Calculated properties

We ran r2SCAN meta-GGA on Cd$_2$Be$_2$SeS$_3$ [Pm] and found that its ΔH$_f$ is -0.92 eV atom⁻¹. When Ru$_3$Cu$_3$NbTa$_2$Ti$_3$ [Cmm2] is calculated with r²SCAN+rVV10, the ΔH$_f$ is -0.28 eV atom⁻¹. We ran RPA@r²SCAN on ZnCu$_2$Au [I$\bar{4}$m2] and found that its ΔH$_f$ is -0.16 eV atom⁻¹. When HfY$_2$O$_5$ [Cmcm] is calculated with r2SCAN meta-GGA, the ΔH$_f$ is -3.83 eV atom⁻¹. When Al$_2$CuAgSe$_4$ [I$\bar{4}$2m] is calculated with r2SCAN meta-GGA, the ΔH$_f$ is -0.71 eV atom⁻¹. We ran optB86b-vdW on In2Ga3P3Bi2 [R3m] (remark: doubtful: it includes the strain energy of another functional's geometry) and found that its ΔH$_f$ is -0.05 eV atom⁻¹. When AgK$_2$I$_2$Br [Immm] is calculated with r2SCAN meta-GGA, the ΔH$_f$ is -1.39 eV atom⁻¹. When CuCaSrBa$_2$ [P4/mmm] is calculated with r²SCAN+SOC, the ΔH$_f$ is 0.03 eV atom⁻¹. When Pt2CuAl3 [P-3m1] is calculated with r2SCAN meta-GGA, the ΔH$_f$ is -0.81 eV atom⁻¹. When LiAgO2 [C2/m] is calculated with MACE-MPA-0 (machine-learned potential), the ΔH$_f$ is -0.89 eV atom⁻¹. When WLaN$_3$ [Pmc2$_1$] is calculated with DFT-LDA, the ΔH$_f$ is -1.35 eV atom⁻¹. When TlK$_3$F$_4$ [Pm$\bar{3}$m] is calculated with rev-vdW-DF2 (remark: doubtful: it includes the strain energy of another functional's geometry), the ΔH$_f$ is -2.60 eV atom⁻¹.